ωB97M-V//ωB97X-D3(BJ) run on gas-phase dissociation SiMe3(CH2tBu)⁺ → SiMe3 + CH2tBu⁺ (rearranged) (remark: not checked against measurements) finished: 0 K dissociation energy = 1.52 eV